DFT results

When orthorhombic InNa5O4 [Pmmn] is calculated with DFT-HSE06, the calculated lowest direct bandgap is 3.31 eV, the calculated E_g (with SOC) is 3.29 eV, the crystal density is 3.19 g/cm^3 and the E_compound − E_competing phases is -16 meV atom⁻¹.

We ran DFT-HSE06 on rhombohedral Ta2Sr3O8 [R-3m] and found that its calculated lowest direct bandgap is 5.74 eV.